Calculations on Al substituting for Sc at the metastable form of the coincidence interface of Al3Sc(111) with N-terminated wurtzite AlN(000-1) (substituting on the most open Sc site, one antisite atom per 1.16 nm², matched at 4:13 surface cells, rotated by 13.9°, AlN strained by 3.2% and 3.2%) with DFT-r2SCAN (remark: not checked against measurements; an idealized interface, with no sites tried inside the AlN; the clean interface may be only metastable) yield a segregation energy relative to a substitutional site in bulk Al₃Sc (negative = favorable segregation) of -0.72 eV.

Calculations on the reaction Si-N + NH3 → Si-NH2 + H-N of one molecule with one Si-N bond in hydrogenated amorphous silicon carbon nitride (SiCN:H) with 21 at.% H (model composition Si₄₆N₃₂C₂₆H₂₈) (one representative bond, r = 1.73 Å, attacked atom Si (neighbors H ×1, N ×2, C ×1), leaving atom N (neighbors Si ×3, angles to the bond 123°/126°)) with r²SCAN on r²SCAN+rVV10 geometries (remark: the same calculation in r2SCAN+rVV10 missed its lab check on reaction energies; the glass is a bond-switching model; other bonds change too; this glass's gap and easiest reactions may be those of defects; the attacked bond doesn't fully break) yield an energy of the product minus that of the free molecule plus the empty glass of 1.93 eV.

With DD-RSH-CAM, we obtain for Si-site Cr in alpha-silicon nitride (6c Wyckoff site, 4 N neighbors, mean distance 1.74 Å) (remark: a further charge may be stable; this method missed its lab check) a most positive thermodynamically stable charge state of 1 e.

Calculations on polar orthorhombic (Pca21) ZrO2 with Lu on 3.12% of the cation sites and Ta on 3.12% of the cation sites (stress-free, one quasi-random Zr30LuTaO64 cell) with DFT-HSE06 (remark: not checked against measurements) yield a polycrystalline bulk modulus in the Hill approximation of 205 GPa and an arithmetic mean of the Voigt and Reuss shear moduli of 108 GPa.

With r²SCAN + Kubo-Greenwood on PBEsol geometries, we obtain for amorphous Ta₃₀Ti₄₅N₂₅ (a-Ta₃₀Ti₄₅N₂₅) (static configuration from a melt quench) (remark: this method missed its lab check on glasses; one sample is partly crystalline; a learned potential made the glass) a residual electrical resistivity of 201 μΩ-cm.

Calculations on the reaction Si-O + HBr → Si-Br + H-O of one molecule with one Si-O bond in Si₃₂C₁₆O₄₈H₃₂ model of organosilicate glass (SiCOH) in which one bridge in four is CH₂ (TS, one representative site with initial d(Si–O) = 1.62 Å and ∠Si–O–Si = 136°, attacked Si neighbors 4 O, leaving O neighbors 2 Si) with r²SCAN+rVV10 (remark: the glass is a bond-switching model; the attacked bond doesn't fully break) yield a Bader atomic charge Q of the attacked silicon centre of 3.17 e, an atoms-in-molecules (AIM) net charge of the leaving oxygen of -1.52 e, a Bader charge on the Br atom of the molecule of -0.68 e and a Bader charge of the transferred hydrogen of 0.66 e.

Calculations on the reaction Rh(acac)(cod)* + O* → Rh(acac)* + cyclo[CH(O)CH2CH2CHCHCH2CH2CH]* on Rh(211) (acac: acetylacetonate, cod: 1,5-cyclooctadiene) with optB88-vdW//rev-vdW-DF2 (remark: the same calculation in rev-vdW-DF2 missed its lab check; the saddle is only one stage's, and another may be higher; a much lower path may exist; DFT didn't follow the whole path) yield an activation energy relative to the separately adsorbed reactants of 2.94 eV.

Calculations on In_3/ML-MoS₂ (ML = monolayer) (most stable 3D or vertical isomer) with r²SCAN+rVV10 (remark: the heaped form may be barely stable, or a saddle) yield a minimum In–In distance within the cluster of 2.96 Å, a minimum distance to surface S atoms of 2.80 Å, a cluster net charge from Bader analysis of 0.67 e, a net spin magnetization of the cluster by Hirshfeld partitioning of 1.9 μ_B and a cluster/support interaction energy with the isolated cluster kept at its adsorbed geometry (positive for attraction) of 1.10 eV.

Calculations on the reaction [C6H5N]H* + Hf(NEtMe)4 → [C6H5N]Hf(NEtMe)3* + HNEtMe (Hf(NEtMe)4 = tetrakis(ethylmethylamido)hafnium) at a full inhibitor layer of aniline (bound by aniline + OH* → C6H6N* + H2O; 4.2 per nm²), less one molecule per cell, on amorphous HfO2 with 6.7 OH per nm² (1.19 nm² cell, gas at 10 Pa) with transition-state theory on optB88-vdW//r²SCAN+rVV10 (remark: not checked against measurements; crowded by its periodic images; one patch of a glass that a learned potential made; with estimated vibrations) yield an Arrhenius activation energy for reaction from the adsorbed state (250 °C) of 0.94 eV and a log10 of the surface reaction rate constant relative to the adsorbed state, k in s⁻¹, T = 250 °C of 3.9.

Calculations on a pair of neutral B and Sn atoms in vacuum (lowest state found, V(r)/(Z_1Z_2e²/4πε_0r)) with scalar-relativistic r²SCAN (remark: not checked against measurements) yield a screening function Φ(R = 0.125 Å) of 0.394, a screening function Φ(R = 0.15 Å) of 0.345, a screening function Φ(R = 0.2 Å) of 0.271, a screening function Φ(R = 0.25 Å) of 0.213, a screening function Φ(R = 0.3 Å) of 0.168 and a screening function Φ(R = 0.35 Å) of 0.135.

Calculations on gaseous GaCl(PH3)⁺ (doublet, cation of: chloro(phosphine)gallium) with ωB97X-D3(BJ) yield a gallium–chlorine distance of 2.105 Å, a gallium–phosphorus distance of 2.485 Å and a Cl–Ga–P interatomic angle of 105 °.

Calculations on Ti-site Zr paired with a Ti monovacancy in TiN (titanium nitride) (at the global minimum of its migration energy profile) with RPBE (remark: not checked against measurements) yield a defect relaxation volume of 2.7 Å^3.

With r²SCAN with a full core hole, we obtain for an O atom (neighbours Zn at 1.96 Å (which has 4 O), Zn at 2.02 Å (4 O), In at 2.26 Å (5 O), In at 2.27 Å (6 O); 2.52 Å from the defect) at an O vacancy (charge +2; the missing O was bonded to 2 In and 1 Zn; nearest metals In at 2.1 Å, Zn at 2.2 Å, In at 2.3 Å, Zn at 2.9 Å and In at 2.9 Å) in amorphous In-Zn-O with In:Zn = 1:1 (1 eV line broadening, absolute energy scale set by the measured peak of ZnO) (remark: such values missed their lab check; a learned potential made the glass) an O K-edge XANES onset energy at σ = 0.25 Mb of 531.51 eV, a centre of gravity of the oxygen K-edge X-ray absorption spectrum over 528–548 eV of 538.10 eV, an energy position of peak 1 of 3 in the O K-edge X-ray absorption near-edge structure of 534.2 eV, an O K-edge absorption peak energy (2nd of 3 peaks) of 537.3 eV and a hν at O K-edge XAS peak 3 of 3 of 545.2 eV.

Calculations on the gas-phase dissociative ionization e⁻ + SiH3Cl → SiH2Cl⁺ + H + 2 e⁻ with r²SCAN-D4//ωB97X-D3(BJ) (remark: not checked against measurements) yield a thermochemical threshold at 0 K of 11.73 eV.

Calculations on an isolated pair of neutral As and Hf atoms (lowest electronic state found, spin-unrestricted) with scalar-relativistic r²SCAN (remark: spin-contaminated, so the true ground state's may differ) yield a net number of unpaired electrons at 1.3 Å of 1, a net number of unpaired electrons at 1.4 Å of 1, a net number of unpaired electrons at 1.5 Å of 1 and a net number of unpaired electrons at 1.6 Å of 1.

Calculations on an unsupported (001) nanosheet comprising 6 cationic layers of orthorhombic Pca21-ZrO₂ (polar c axis, 2 O replaced by 2 F apiece on each surface per 27 Å² cell, faces labeled by the as-cut polarization) with r²SCAN on r²SCAN+rVV10 geometries (remark: not checked against measurements; the film left that phase as it relaxed, and what it became depends on the search) yield a surface excess energy per unit area, averaged over the top and bottom surfaces and referenced to the crystal and free HF and H₂O at 0 K of -1.590 J m⁻², an energy above the monoclinic bulk (space group P21/c), with HF and H₂O referenced to the free molecules at 0 K of -391.6 meV per cation and a vacuum level on the side the polarization points toward minus that on the opposite side of 0.00 eV.

With rev-vdW-DF2 on r²SCAN+rVV10 geometries, we obtain for one Ar atom in Al₂SiO₅ (amorphous) (at the bottleneck of one simulation cell, within a ring of 4 Al, 2 Si and 6 O, centered 1.96 Å from the nearest atom of the unperturbed glass, shortest contact Ar···O 2.55 Å) (remark: not checked against measurements; a learned potential made the glass; bonds of the glass change) an energy barrier for permeation from the gas phase to the highest saddle point on the most favourable path through the glass of 2.85 eV and a migration energy E_m (deepest site to the peak of the lowest-barrier path across the glass) of 2.45 eV.

Calculations on the second transition state in the aqueous cleavage of the Si-Cl bond of SiH2(SiH3)-Cl (a cluster model of silicon after a halogen's etch) by water (3 further explicit waters, in pure water, associative path; at this point: Si-Cl breaks and 2 H transfers) with ωB97M-V/SMD//B3LYP-D4 yield a Si-Cl Wiberg bond order (bond to the leaving group) of 0.29, a central Si atomic charge (IAO) of 0.74 e and a charge of the departing Cl atom in the intrinsic atomic orbital basis of -0.69 e.

With r²SCAN+rVV10, we obtain for the reaction O-AlMe2* + OH → O-AlMe(CH2)* + H2O (hydrogen abstraction by a radical; following O-H* + AlMe3 → O-AlMe2* + CH4; the grafted Al is bonded to one O and one OH of the surface) on α-cristobalite SiO₂(101) with a single-silanol surface concentration of 4.9 × 10¹⁴ cm⁻² (lateral cell size 1.63 nm²) (remark: not checked against measurements) a reaction energy with reactants and products at infinite separation of -0.89 eV, a reaction energy from isolated reactants to adsorbed products (before desorption) of -1.09 eV and an energy required to desorb the gaseous product of 0.21 eV.

With binary-encounter-Bethe (BEB) theory on Hartree-Fock orbitals with an ωB97M-V threshold, we obtain for gaseous BiH2 (name: bismuth dihydride) (remark: not checked against measurements) a Maxwellian-averaged ionization rate coefficient at an electron temperature of 2 eV of 5.5e-16 m³/s, a Maxwellian-averaged ionization rate coefficient at an electron temperature of 3 eV of 3.3e-15 m³/s, a Maxwellian-averaged ionization rate coefficient at an electron temperature of 5 eV of 1.6e-14 m³/s and a Maxwellian-averaged ionization rate coefficient at an electron temperature of 10 eV of 6.2e-14 m³/s.

Calculations on the gas-phase dissociative electron attachment e⁻ + SiCl3(NHtBu) → SiCl3⁻ + NHtBu with r²SCAN-D4//ωB97X-D3(BJ) (remark: not checked against measurements) yield a thermochemical threshold at 0 K of 1.43 eV.

Calculations on an O vacancy near the interface of Al2O3 on Al0.25Ga0.75N(0001) (3.6 Å into the amorphous Al2O3 from interface 1, the Ga face, (0001), of Al0.25Ga0.75N against Al2O3, at a site bonded to 3 Al, Fermi level at the VBM of Al0.25Ga0.75N, against O2 molecules) with DFT-r2SCAN (remark: one site in one model; includes a wider rearrangement of the stack; not converged with the cell's size; not checked against measurements) yield a ΔE_f, charge state +1 of 4.02 eV.

With PBE0-D3(BJ)//ωB97X-D3(BJ), we obtain for gas-phase dissociative attachment (e + InH(NH₃) → NH₃ + InH⁻) (remark: not checked against measurements) a thermochemical threshold at 0 K of 0.02 eV.

Calculations on a free-standing 0.81 nm diameter [111] nanowire of RhAl (rhodium aluminide) (space group Pm3̄m) (20 atoms/cell, cell formula Al₁₀Rh₁₀) with DFT-r2SCAN (remark: this method missed its lab check on elements' work functions) yield a Φ of 4.46 eV.